V2Ga2O7 (space group C2/m) | SCAN+rVV10 | maximum atom-resolved spin moment 1.039 Bohr magnetons
Ga4B2As3Sb3 (space group P3m1), Sn on the Ga site (SnGa) (site 2 of 4), 25% Sn | HSE06 | theoretical E_LUMO − E_HOMO 0.000 eV